Simulation summary

YNi4Zn (No. 187) by r²SCAN => formation enthalpy -0.33 eV atom⁻¹
AgGaTe2 (No. 92) by r²SCAN => density 5.55 g/cm3, E_coh per atom 2.84 eV atom⁻¹; vs experimental value: AgGaTe2 (I-42d): cohesive energy = 2.81 eV per atom (mass spectrometry); AgGaTe2 (chalcopyrite, I-42d): density = 6.08 g/cm³ (298 K)
HfZr2Si3O12 (No. 70) by evGW0 => calculated band gap 7.78 eV
AgGaP2S6 (P2/c) by r²SCAN+rVV10 => density 3.47 g/cm3, energy above the convex hull of competing phases 20 meV per atom, E_coh per atom 3.57 eV atom⁻¹
MnCl3 (No. 12), double counting: following, kelvin: 600 by PBEsol+DMFT at 600 K with no U on the anions => magnetic-ion share of the DMFT DOS at the gap edge where that share is smaller (0 if gapless or if a wide band sets the gap) 41 %
ZrPCl (No. 59) by HSE => calculated lowest direct bandgap 1.13 eV
Ba3Nb2O8 (No. 8) by r²SCAN+rVV10 => formation enthalpy -3.21 eV atom⁻¹
HfNiGa (No. 194), spin-restricted by r²SCAN => volume 15.4 Å³/atom
LaYS4 (Aea2) by r²SCAN+rVV10 => volume 21.0 Å³/atom
MnO2 (I4/m), element: Mn by PBEsol+U+V => average U value from linear response theory 7.70 eV, mean extended Hubbard parameter V for metal–ligand pairs (linear response) 1.36 eV, PBEsol+U+V d-orbital weight at the VBM 6 %
CrB2 (No. 227) by GGA-PBE => density 5.70 g/cm3, energy above the convex hull of competing phases 458 meV per atom, E_coh per atom 5.50 eV atom⁻¹, electronic density of states at the Fermi level N(EF) 0.53 per eV per atom; vs experimental value: CrB2 (P6/mmm): density = 5.15 g/cm³
CsAuO2 (Immm) by r²SCAN => ε∞ (r2SCAN) 3.36